DFT results

Lu2CCl2 [R-3m] was studied in r2SCAN+rVV10, where its elastic stiffness C11 equals 168 GPa, its elastic stiffness C12 equals 36.1 GPa, its elastic stiffness C13 equals 11.2 GPa, its elastic stiffness C33 equals 45.3 GPa, its elastic stiffness C44 equals 10.8 GPa and its elastic stiffness C14 equals -3.2 GPa.

Rb2Ge4O7 [P-3m1] was studied in r²SCAN, where its elastic stiffness C11 equals 151 GPa, its elastic stiffness C12 equals 54.8 GPa, its elastic stiffness C13 equals 22.2 GPa, its elastic stiffness C33 equals 61.1 GPa, its elastic stiffness C44 equals 17.6 GPa and its elastic stiffness C14 equals -1.8 GPa.

Y3Ba2Te6 [C2/m] was studied in r2SCAN+rVV10, where its elastic stiffness C11 equals 68.1 GPa, its elastic stiffness C12 equals 19.1 GPa, its elastic stiffness C13 equals 26.6 GPa, its elastic stiffness C22 equals 68.0 GPa, its elastic stiffness C23 equals 26.5 GPa and its elastic stiffness C33 equals 60.3 GPa.

Ni16Mg6As7 [Fm-3m] was studied in r²SCAN, where its elastic stiffness C11 equals 234 GPa, its elastic stiffness C12 equals 109 GPa and its elastic stiffness C44 equals 59.7 GPa.

Within r²SCAN, V4SnS8 [F-43m] is found to have an elastic stiffness C11 of 99.4 GPa, an elastic stiffness C12 of 40.5 GPa and an elastic stiffness C44 of 46.2 GPa.

Within r2SCAN+rVV10, La4PSe2S [P2/m] is found to have an elastic stiffness C46 of 27.1 GPa.

Within r²SCAN, Ca3O6As [Cmc2_1] is found to have an elastic stiffness C11 of 139 GPa, an elastic stiffness C12 of 35.3 GPa, an elastic stiffness C13 of 56.4 GPa, an elastic stiffness C22 of 107 GPa, an elastic stiffness C23 of 55.6 GPa and an elastic stiffness C33 of 145 GPa.

Al3Ti2 [Fdd2] was studied in r²SCAN, where its elastic stiffness C11 equals 262 GPa, its elastic stiffness C12 equals 35.8 GPa, its elastic stiffness C13 equals 61.1 GPa, its elastic stiffness C22 equals 249 GPa, its elastic stiffness C23 equals 67.1 GPa and its elastic stiffness C33 equals 221 GPa.

Li3SmSb2 [P-3m1] was studied in r²SCAN, where its elastic stiffness C11 equals 101 GPa, its elastic stiffness C12 equals 18.2 GPa, its elastic stiffness C13 equals 20.1 GPa, its elastic stiffness C33 equals 93.1 GPa, its elastic stiffness C44 equals 36.8 GPa and its elastic stiffness C14 equals -16.9 GPa.

Ga6Co5Mn [Immm] was studied in r²SCAN, where its elastic stiffness C44 equals 115 GPa, its elastic stiffness C55 equals 40.0 GPa and its elastic stiffness C66 equals 112 GPa.

VAlAsO6 [P4_2nm] was studied in r2SCAN+U, where its elastic stiffness C11 equals 353 GPa, its elastic stiffness C12 equals 191 GPa, its elastic stiffness C13 equals 165 GPa, its elastic stiffness C33 equals 534 GPa, its elastic stiffness C44 equals 168 GPa and its elastic stiffness C66 equals 254 GPa.

Pd5Te [C2/m] was studied in r²SCAN, where its elastic stiffness C46 equals 21.0 GPa.

Sc4Co2Sn5 [P2/m] was studied in r²SCAN, where its elastic stiffness C46 equals 1.9 GPa.

Within r²SCAN, La2Co3NiSi4 [P-4m2] is found to have an elastic stiffness C11 of 229 GPa, an elastic stiffness C12 of 52.3 GPa, an elastic stiffness C13 of 87.0 GPa, an elastic stiffness C33 of 141 GPa, an elastic stiffness C44 of 98.9 GPa and an elastic stiffness C66 of 80.1 GPa.

Within r²SCAN, BaNiCu2 [R3m] is found to have an elastic stiffness C11 of 142 GPa, an elastic stiffness C12 of 55.5 GPa, an elastic stiffness C13 of 23.0 GPa, an elastic stiffness C33 of 103 GPa, an elastic stiffness C44 of 8.2 GPa and an elastic stiffness C14 of 3.0 GPa.

Within r2SCAN+U, SnNbMoO6 [P42nm] is found to have an elastic stiffness C11 of 259 GPa, an elastic stiffness C12 of 194 GPa, an elastic stiffness C13 of 155 GPa, an elastic stiffness C33 of 427 GPa, an elastic stiffness C44 of 82.8 GPa and an elastic stiffness C66 of 207 GPa.

Within r²SCAN, LaIrZn2Al [Imm2] is found to have an elastic stiffness C44 of 38.5 GPa, an elastic stiffness C55 of 41.5 GPa and an elastic stiffness C66 of 11.2 GPa.

Within r²SCAN, Ca2Rh2Ge [C2/c] is found to have an elastic stiffness C11 of 134 GPa, an elastic stiffness C12 of 59.5 GPa, an elastic stiffness C13 of 75.1 GPa, an elastic stiffness C22 of 102 GPa, an elastic stiffness C23 of 55.7 GPa and an elastic stiffness C33 of 130 GPa.

SrRuVO6 [P3] was studied in r²SCAN, where its elastic stiffness C11 equals 214 GPa, its elastic stiffness C12 equals 104 GPa, its elastic stiffness C13 equals 61.8 GPa, its elastic stiffness C33 equals 110 GPa, its elastic stiffness C44 equals 40.7 GPa and its elastic stiffness C14 equals -3.7 GPa.

C16H10AgClN4O6 [P-1] was studied in r2SCAN+rVV10, where its elastic stiffness C24 equals -1.1 GPa, its elastic stiffness C25 equals 1.8 GPa, its elastic stiffness C26 equals -9.6 GPa, its elastic stiffness C34 equals -1.8 GPa, its elastic stiffness C35 equals 9.8 GPa and its elastic stiffness C36 equals -10.4 GPa.

Tm5Sb3 [P6_3/mcm] was studied in r2SCAN+rVV10, where its elastic stiffness C11 equals 146 GPa, its elastic stiffness C12 equals 67.9 GPa, its elastic stiffness C13 equals 35.5 GPa, its elastic stiffness C33 equals 137 GPa and its elastic stiffness C44 equals 40.8 GPa.

Within r2SCAN+rVV10, C12H18Cl2N2O2 [P-1] is found to have an elastic stiffness C11 of 27.6 GPa, an elastic stiffness C12 of 15.1 GPa, an elastic stiffness C13 of 3.7 GPa, an elastic stiffness C22 of 17.5 GPa, an elastic stiffness C23 of 8.8 GPa and an elastic stiffness C33 of 36.5 GPa.

Within r²SCAN, Sc3IrAg2 [Cmmm] is found to have an elastic stiffness C11 of 166 GPa, an elastic stiffness C12 of 72.9 GPa, an elastic stiffness C13 of 90.6 GPa, an elastic stiffness C22 of 171 GPa, an elastic stiffness C23 of 92.7 GPa and an elastic stiffness C33 of 129 GPa.

Within r²SCAN, CoCaC [P2_1/c] is found to have an elastic stiffness C44 of 83.3 GPa, an elastic stiffness C55 of 57.3 GPa, an elastic stiffness C66 of 48.1 GPa, an elastic stiffness C15 of -10.9 GPa, an elastic stiffness C25 of -15.7 GPa and an elastic stiffness C35 of -44.8 GPa.

Within r²SCAN, cubic lutetium dihydride is found to have an elastic stiffness C11 of 160 GPa, an elastic stiffness C12 of 66.3 GPa and an elastic stiffness C44 of 86.2 GPa.

Within r²SCAN, CoPdPt3 [C2/m] is found to have an elastic stiffness C11 of 299 GPa, an elastic stiffness C12 of 173 GPa, an elastic stiffness C13 of 198 GPa, an elastic stiffness C22 of 389 GPa, an elastic stiffness C23 of 146 GPa and an elastic stiffness C33 of 334 GPa.

Ca3Pt2As4 [C2/m] was studied in r²SCAN, where its elastic stiffness C46 equals -8.3 GPa.

Within r2SCAN+rVV10, C16H22La2O14P4 [P-1] is found to have an elastic stiffness C11 of 52.3 GPa, an elastic stiffness C12 of 23.9 GPa, an elastic stiffness C13 of 24.0 GPa, an elastic stiffness C22 of 58.6 GPa, an elastic stiffness C23 of 25.1 GPa and an elastic stiffness C33 of 62.5 GPa.

Within r2SCAN+rVV10, C6H2N6O2 [P2_1/c] is found to have an elastic stiffness C11 of 57.4 GPa, an elastic stiffness C12 of 35.4 GPa, an elastic stiffness C13 of 18.9 GPa, an elastic stiffness C22 of 35.8 GPa, an elastic stiffness C23 of 15.0 GPa and an elastic stiffness C33 of 27.4 GPa.

Within r²SCAN, ZnY2S4 [Pnma] is found to have an elastic stiffness C11 of 99.3 GPa, an elastic stiffness C12 of 50.9 GPa, an elastic stiffness C13 of 51.1 GPa, an elastic stiffness C22 of 109 GPa, an elastic stiffness C23 of 51.2 GPa and an elastic stiffness C33 of 120 GPa.

TaCeBa2O6 [C2/m] was studied in r2SCAN+U, where its elastic stiffness C46 equals -4.9 GPa.

AgCa3Si3 [C2/m] was studied in r²SCAN, where its elastic stiffness C44 equals 46.5 GPa, its elastic stiffness C55 equals 41.9 GPa, its elastic stiffness C66 equals 42.2 GPa, its elastic stiffness C15 equals 4.0 GPa, its elastic stiffness C25 equals 5.0 GPa and its elastic stiffness C35 equals 8.5 GPa.